Calculated properties

Within r2SCAN meta-GGA, Fe(Zn) (site 2 of 3) in HgSe2Te2Zn3 (space group R3m, rhombohedral) (1/12 substitution) (remark: doubtful: the run may have ended in a false, metastable or unconverged electronic or spin state) is found to have a ΔE_sub of 1.32 eV.

A neutral Te vacancy (site 2 of 3) in HfZr2Se3Te3 (space group P3m1) (36-atom cell, from the pure elements) was studied in optB88-vdW (remark: doubtful: it includes the strain energy of another functional's geometry), where its ΔEf equals 2.92 eV.

Within r2SCAN+SOC, Pd2Sn3Y3(10-10) surface (space group P-62m, hexagonal) (slab thickness = 19.6 Å) (remark: doubtful) is found to have a density of states within about 0.2 eV of the Fermi energy of 0.567 states/eV per atom.

Ca(Sb) (site 2 of 2) in hexagonal GeSb4Te7 (1/12 substitution) was studied in r2SCAN+rVV10, where its length of lattice vector a equals 4.274 Å, its unit-cell parameter c equals 24.06 Å, its mean distance between the dopant and its 6 nearest neighbours equals 3.152 Å and its relative variation of the volume per atom equals -0.128 %.

Cd3S4Se3Zn4 (space group R3m, rhombohedral) was studied in HSE06 hybrid DFT, where its computed maximum gap around the Fermi energy equals 1.765 eV and its computed HOMO-LUMO energy gap ΔEHL equals 1.765 eV.

Within HSE06 hybrid DFT, the (010) surface of Sc3MoN4 (space group P2/c) (12.4 Å film) is found to have an electron affinity (EA) of 1.73 eV.

Br3Ca3P (space group Pm-3m, cubic) was studied in DFT-LDA, where its longitudinal sound speed in the polycrystalline material equals 4.881 km/s, its transverse sound velocity vt of the polycrystalline aggregate equals 2.846 km/s and its ΘD (elastic) equals 314.2 K.

The (110) surface of Sc3CoCu2 (space group P4/mmm) (8.9 Å film) was studied in r2SCAN meta-GGA, where its average nearest-neighbor distance equals 2.638 Å, its vertical distance between the film's topmost and bottommost nuclei equals 6.920 Å and its shortest nearest-neighbor distance equals 2.585 Å.

Within EAM (force field), AlCoTi (space group I4mm, tetragonal) (remark: doubtful: it relaxed to a cell whose proportions differ from the given one's by over 8%) is found to have a Voigt–Reuss–Hill shear modulus of 42.61 GPa, a Young's modulus (Voigt–Reuss–Hill average) of 112.6 GPa, a stiffness matrix element C11 of 178.9 GPa, a stiffness matrix element C12 of 57.78 GPa, a stiffness matrix element C13 of 90.46 GPa and a stiffness matrix element C33 of 117.6 GPa.

Within r2SCAN meta-GGA, neutral v(Ir) (next to 3 Fe, 3 Ir and 6 Rh) in Fe2Ir5Rh5 (space group P-1, triclinic) (36-atom supercell, elemental reference states) (remark: not the ground state; doubtful: it includes the strain energy of another functional's geometry) is found to have a ΔEf of 1.40 eV.

Ga2Pu (space group Fd-3m, cubic) was studied in DFT-LDA, where its density of states within about 0.4 eV of the Fermi energy equals 1.786 states/eV per atom, its electron spin polarization in an energy window around EF equals 74.02 % and its maximum local spin moment equals 5.025 μB.

Ca2Mn3NiAs4 (space group P-4m2) was studied in DFT (PBEsol), where its average volume per atom equals 17.4 Å³/atom.